Simulation summary

HSE06 gives a complex of Hf at the Al position and a H interstitial in alpha-aluminum(III) oxide (space group R-3c) (in its lowest form at each charge) (remark: the pair may not be bound; not checked against measurements) a relaxation volume in charge state +2 with the Fermi level at the valence band maximum of 16.6 Å3, an Ω_rel for q = +2 with E_F at the conduction-band minimum of 33.0 Å3, a rate of change of the formation energy with equibiaxial tensile strain in (001), charge +2, Fermi level at the top of the valence band of -143 meV/%, a strain derivative of the defect formation energy for uniaxial stress along [100] (tensile strain positive), charge state +2, E_F at the VBM, minimum over defect orientations of -75 meV/% and a max ∂E_form/∂ε for [100] uniaxial stress, tension positive, maximum taken over orientations, charge state q = +2, ε_F = VBM of -7 meV/%.